Computed values

ZnSiN2 in P3m1
functional: GW (G0W0@PBE)
theoretical direct band gap: 2.026 eV